DFT results

With r²SCAN+D3(BJ)+SOC, we obtain for neutral antisite Ta on the Ru sublattice (8-fold site) in Ru4 Ta1 Ti3 [P4/mmm] (supercell of 32 atoms) a density of states N(E) averaged over approximately EF ± 0.4 eV of 0.401 states/eV per atom.
With r²SCAN, we obtain for neutral antisite Ru on the Co sublattice in Co1 Ru3 Ta1 Ti3 [P4mm] (supercell of 32 atoms) a mean radial shift ⟨Δr⟩ of the defect's first neighbours (negative if inward) of 0.015 Å and a maximum atomic displacement in the host lattice of 0.028 Å.
With PBEsol, we obtain for the (101) facet of As2 Co2 Nd1 [I4/mmm] (3.7-Å-thick slab) an electron work function of 4.68 eV.
Calculations on neutral antisite Ti on the Fe sublattice (site 2 of 3) in Fe3 Pd1 Ti4 [P4/mmm] (supercell of 32 atoms) with r²SCAN (remark: doubtful: the result may have an error that comes from the set-up or the analysis) yield a mean radial shift ⟨Δr⟩ of the defect's first neighbours (negative if inward) of 0.040 Å.
Calculations on Ac1 Mg1 O6 Re1 [P312] with SevenNet-0 (machine-learned potential) yield a lowest Γ-point phonon frequency excluding acoustic modes (imaginary reported as negative) of 76.85 1/cm.
With vdW-DF-C09, we obtain for As1 Au1 La1 [P3m1] a density of states N(E) averaged over approximately EF ± 0.4 eV of 0.553 states/eV per atom.
With PBEsol+D3(BJ), we obtain for S incorporated on the Cl sublattice in Cl1 H2 Lu1 O2 [Pnma] (1 out of 8) a M_tot per cell of 1 μ_B and a maximum local spin moment of 0.771 μ_B.
Calculations on a neutral Sc vacancy (site 1 of 3) in O6 Sc3 Zr1 [P21/m] (40-atom supercell, referenced to the pure elements) with TM (remark: doubtful: it includes the strain energy of another functional's geometry) yield a formation energy E_f of 3.64 eV.
With r²SCAN+rVV10, we obtain for the (110) facet of Hf1 Mn3 Ta2 [P4/mmm] (4.3-Å-thick slab) a calculated band gap of 0.00 eV.
With r²SCAN+rVV10, we obtain for the (101) surface of La2Hf2O5Se2 [I4/mmm] (12.0 Å film) an ionization potential of 4.15 eV.
Calculations on Cd substituting for Ga in Ti2GaN [P63/mmc] (1 in 8) with PBEsol yield a density of states N(E) averaged over approximately EF ± 0.4 eV of 0.434 states/eV per atom.
Calculations on RbKAu2S2 [Amm2] with SevenNet-0 (machine-learned potential) yield a bulk modulus B of 9 GPa.
Calculations on Cr incorporated on the Nb sublattice in Co2 Nb1 [Fd-3m] (1 out of 8) with PBEsol+DMFT yield a maximum long-time d-shell magnetic moment in the paramagnetic phase of 2.778 μ_B and a maximum equal-time d-shell moment of 3.237 μ_B.
With PBEsol, we obtain for Cs incorporated on the Rb sublattice in Br2 Cl4 Rb2 V1 [I4/mmm] (1 out of 8) a density of states N(E) averaged over approximately EF ± 0.4 eV of 0.442 states/eV per atom, a spin polarization near the Fermi level of 99.11 %, a M_tot per cell of 4 μ_B and a maximum local spin moment of 0.978 μ_B.
With r²SCAN, we obtain for BaCo2N2 [I4/mcm] a density of states N(E) averaged over approximately EF ± 0.4 eV of 0.278 states/eV per atom.
Calculations on Ir2 Mg1 O6 [P42/mnm] with HSE06 yield a density of states N(E) averaged over approximately EF ± 0.4 eV of 0.237 states/eV per atom.
Calculations on the (10-11) facet of Pd3 S2 [R32] (4.4-Å-thick slab) with optB88-vdW yield an electron work function of 4.95 eV.
With PBEsol, we obtain for the (11-20) surface of CoSb2O6 [P-31m] (10.4 Å film) (remark: not the ground state) a net magnetization of 0.34 Bohr magnetons per atom.
Calculations on the (010) facet of N5 Nb3 Ti2 [C2/m] (4.3-Å-thick slab) with r²SCAN (remark: doubtful) yield a density of states N(E) averaged over approximately EF ± 0.2 eV of 0.640 states/eV per atom.
With PBEsol, we obtain for Cu1 Pt2 Si2 Sr1 [P-3m1] a mean atomic volume of 17.8 Å³/atom.
With r²SCAN, we obtain for Ge1 Ir1 Mg1 Ru1 [F-43m] a mean atomic volume of 13.9 Å³/atom.
Calculations on MoRu7 [P-6m2] with PET-MAD-S 1.6 (machine-learned potential) yield a bulk modulus B of 248 GPa.
Calculations on the (101) facet of Ag1 Al1 Se2 [P42/m] (8.6-Å-thick slab) with HSE06 yield an average nearest-neighbor distance ⟨dNN⟩ of 2.382 Å, a slab thickness between the outermost nuclei of 7.629 Å and a shortest interatomic distance of 2.278 Å.
Calculations on the (110) facet of Fr2 S2 Te1 [Cmc21] (12.8-Å-thick slab) with PBEsol yield an ionization potential of 3.63 eV.
Calculations on the (111) facet of Ag3 Au1 In8 [Pm-3m] (3.8-Å-thick slab) with PBEsol yield a surface formation energy of 0.60 J m-2.
With r²SCAN, we obtain for the (010) facet of Al2 Ge1 Mg1 O6 [C2/c] (10.2-Å-thick slab) a calculated minimum direct band gap of 2.727 eV.
With PBEsol, we obtain for Ba2NiGe [R3m] an E_form of -0.40 eV atom⁻¹.
With rVV10, we obtain for an atomically thin sheet of Bi2 Te3 [R3m] (3-layer-thick film) a hole eff. mass (directional harmonic avg.) of 0.298 m_e.
With HSE06, we obtain for the (010) facet of Cd2 Se1 Te2 Zn1 [Cmc21] (7.6-Å-thick slab) an EA of 3.66 eV.
With HSE06, we obtain for the (100) facet of La1 Mg1 Rh1 Si2 [I-4m2] (8.2-Å-thick slab) a calculated band gap of 0.00 eV.
With r²SCAN+SOC, we obtain for the (10-10) surface of BaPd2Ga [P63/mmc] (3.8 Å film) a density of states N(E) averaged over approximately EF ± 0.2 eV of 0.568 states/eV per atom.
With r²SCAN+SOC, we obtain for the (100) facet of Al1 Au1 Ta1 [P4/nmm] (8.5-Å-thick slab) a surface formation energy of 1.99 J m-2.